When Mn2ZnAl6Sb6Te3 [No. 146] (gap: HSE06, wavelength: 248, thickness: 500) is calculated with r2SCAN+rVV10 with independent particles and HSE06's gap, the spread in the absorption edge across light polarizations is 0.12 eV, the linear absorption coefficient at a wavelength of 248 nm is 138.48 per μm, the theoretical maximum solar cell efficiency for a film 500 nm thick is 14.5 % and the independent-particle electronic dielectric constant is 8.86. When Hf2O3Se [No. 4] (gap: HSE06, wavelength: 589, thickness: 500) is calculated with r2SCAN+rVV10 with independent particles and HSE06's gap, the spread in the absorption edge across light polarizations is 0.35 eV, the linear absorption coefficient at a wavelength of 589 nm is 0.00 per μm, the theoretical maximum solar cell efficiency for a film 500 nm thick is 0.1 %, the independent-particle electronic dielectric constant is 5.67 and the Abbe value is 21.2. We ran r2SCAN+U with independent particles and r2SCAN+U's gap on TiTaV2O5N [P1] and found that its spread in the absorption edge across light polarizations is 0.08 eV, its independent-particle electronic dielectric constant is 8.90, its linear absorption coefficient at a wavelength of 589 nm is 16.69 per μm and its theoretical maximum solar cell efficiency for a film 30 nm thick is 17.3 %. When stannite Cu2CdGeTe4 is calculated with r2SCAN+rVV10 with independent particles and HSE06's gap, the spread in the absorption edge across light polarizations is 0.01 eV, the independent-particle electronic dielectric constant is 12.42, the theoretical maximum solar cell efficiency for a film 500 nm thick is 21.2 % and the linear absorption coefficient at a wavelength of 589 nm is 30.81 per μm. We ran r2SCAN with independent particles and HSE06's gap on La3InSiTe7 [P63] and found that its spread in the absorption edge across light polarizations is 0.13 eV, its independent-particle electronic dielectric constant is 12.04, its theoretical maximum solar cell efficiency for a film 30 nm thick is 7.8 % and its linear absorption coefficient at a wavelength of 589 nm is 14.92 per μm. When FeMoO3 [No. 161] is calculated with r2SCAN+U with independent particles and r2SCAN+U's gap, the spread in the absorption edge across light polarizations is 0.01 eV, the independent-particle electronic dielectric constant is 6.65, the linear absorption coefficient at a wavelength of 589 nm is 14.99 per μm and the theoretical maximum solar cell efficiency for a film 30 nm thick is 16.2 %. When Li5Al3B2Te10 [No. 82] (gap: own, wavelength: 532, thickness: 500) is calculated with r2SCAN with independent particles and B3LYP's gap, the spread in the absorption edge across light polarizations is 0.00 eV, the linear absorption coefficient at a wavelength of 532 nm is 0.00 per μm, the theoretical maximum solar cell efficiency for a film 500 nm thick is 0.8 %, the independent-particle electronic dielectric constant is 5.74 and the Abbe value is 13.2. We ran r2SCAN with independent particles and HSE06's gap on bismuth niobate (BiNbO4) [No. 15] (gap: HSE06, wavelength: 450, thickness: 500) and found that its spread in the absorption edge across light polarizations is 0.36 eV, its linear absorption coefficient at a wavelength of 450 nm is 0.00 per μm, its theoretical maximum solar cell efficiency for a film 500 nm thick is 0.2 %, its independent-particle electronic dielectric constant is 5.79 and its Abbe value is 18.5.